Simulation summary

TiMnPd6 in P4/mmm, point defect V_Ti (q = 0), supercell size: 32 atoms, reference: pure elements; GAM (remark: doubtful: it includes the strain energy of another functional's geometry); energy of formation 3.4 eV
YbRu2P2 in I4/mmm, point defect V_Yb (q = 0), supercell size: 25 atoms, reference: pure elements; r2SCAN (remark: doubtful); energy of formation 3.4 eV
ordered Cs0.5Rb0.5HCl2 in I422; PBEsol; mean atomic volume 28 Å³ per atom
Ir3Co in P-6m2, (11-20) surface, 5.4 Å film; optB88-vdW; N(E) within ~0.2 eV of EF 1.538 states/eV per atom; degree of spin polarisation around EF -11.85 %; largest atomic spin magnetic moment 1.770 μ_B
FeIrCo4 in Pmmm; HSE06 (remark: not the ground state); calculated E_gap 0.0 eV
Ba2Sr2IrS6 in R32; r2SCAN; mean atomic volume 26 Å³ per atom
ScHfZr2 in Pnma, (001) facet, slab thickness = 12.8 Å; HSE06; N(E) within ~0.2 eV of EF 0.697 states/eV per atom
PdNiTe in Pnma, (010) facet, slab thickness = 9.4 Å; HSE06; N(E) within ~0.2 eV of EF 0.444 states/eV per atom
AuAg8In3 in P3m1, Li substituting for Ag (site 7 of 8), 1 in 32; PBEsol; ΔE_sub -0.6 eV
Na6OTe2 in P-3m1; r2SCAN; a 6.813 Å; c 5.200 Å
ordered Hf0.5Zr0.25Ti0.25Se2 in P3m1, point defect V_Se (q = 0) (site 8 of 8), 36 atoms/cell; optB88-vdW; calculated electronic gap between occupied and empty levels 0.000 eV
Mo2Ru3Ni in P-6m2, (11-20) facet, slab thickness = 6.8 Å; PBEsol; average nearest-neighbour interatomic distance 2.515 Å; height difference between the highest and lowest nuclei in the film 5.422 Å; shortest interatomic distance 2.318 Å
Pd5Ni7 in Cmmm; PBEsol; mean atomic volume 12 Å³ per atom
Ti3TaRu4 in P4/mmm; PBEsol; N(E) within ~0.2 eV of EF 0.450 states/eV per atom; polycrystalline shear modulus in the Voigt-Reuss-Hill approximation 109.9 GPa; aggregate Young's modulus Y (VRH) 286.3 GPa; elastic tensor component C11 412.5 GPa; elastic tensor component C12 145.7 GPa; elastic tensor component C13 156.6 GPa
BiNbO4 in I41/a, (001) surface, 8.4 Å film; r2SCAN+rVV10; E_surf 0.8 J m⁻²
HgZn2S2Se in P3m1, (11-20) facet, slab thickness = 4.0 Å; HSE06; average nearest-neighbour interatomic distance 2.323 Å; height difference between the highest and lowest nuclei in the film 2.534 Å; shortest interatomic distance 2.258 Å
Nb3Ge2 in P4/mbm, point defect Nb_Ge (q = 0), in the germanium-rich limit, using a cell of 30 atoms; PBEsol; energy of formation 3.7 eV
TlGaSe2 in I4/mcm; LDA; calculated E_gap 0.3 eV; vs measured: TlGaSe2 (monoclinic, C2/c): band gap = 1.95 eV (indirect)
VNi in P4/mmm, (110) surface, 7.0 Å film; LDA (remark: doubtful: it includes the strain energy of another functional's geometry); E_surf 3.2 J m⁻²
PtPd14Cu in Amm2, point defect O_i (q = 0), supercell size: 48 atoms, reference: pure elements; PBEsol; energy of formation 1.0 eV
ordered Hf2.5Zr0.5C2N in P3m1, point defect V_C (q = 0) (site 3 of 4), 48 atoms/cell; optB88-vdW; N(E) within ~0.4 eV of EF 0.211 states/eV per atom
Ni2ZnAl2 in P-3m1, (0001) facet, slab thickness = 14.6 Å; HSE06; vacuum work function 4.3 eV
Ba3SiGe2O9 in R-3m; PBEsol; elastic tensor component C33 336.7 GPa; elastic tensor component C44 56.19 GPa; highest Γ-point phonon frequency of the simulation cell 753.6 cm^-1; mixing energy relative to BaSiO3 and BaGeO3 in the R-3m structure -17.84 meV atom⁻¹; Poisson's ratio (Voigt–Reuss–Hill average) 0.256; longitudinal sound velocity vl (polycrystalline) 5.997 km/s
Ta3Cu2 in I4/mmm, point defect V_Cu (q = 0), 25 atoms/cell; SG4; N(E) within ~0.4 eV of EF 0.600 states/eV per atom
RbSnSe2S in P-1, point defect P_Se (5-fold site), site fraction 1/12; r2SCAN+D3(BJ); total magnetic moment per cell 1 μ_B; largest atomic spin magnetic moment 0.351 μ_B
WSSe in Pmma, two-dimensional crystal, layer count 1; r2SCAN; ionization energy 5.6 eV
TiCu8 in I4/mmm, point defect Pt_Cu (next to 10 Cu and 2 Ti), site fraction 1/24; r2SCAN; ΔE_sub -1.4 eV
La2AgBi in P4/mmm, point defect Cu_Ag, site fraction 1/8; r2SCAN+SOC; ΔE_sub 0.5 eV
In2SnS in I-42d, (110) facet, slab thickness = 8.8 Å; r2SCAN+D3(BJ)-ATM; calculated E_gap 0.9 eV
YIn6GaN8 in P-42m, point defect Y_In (q = 0) (site 2 of 3), supercell size: 32 atoms, reference: pure elements; HSE06 (remark: doubtful: it includes the strain energy of another functional's geometry); energy of formation -3.0 eV
Ga5Al2Sb7 in R3m, point defect Ga_Sb (q = 0) (site 1 of 7), supercell size: 42 atoms, reference: pure elements; PBEsol (remark: doubtful: it relaxed to a cell whose proportions differ from the given one's by over 8%); energy of formation 1.0 eV
Hf3PdNi2Al3 in P-62m; HSE06 (remark: doubtful: it includes the strain energy of another functional's geometry); E_form -0.7 eV per atom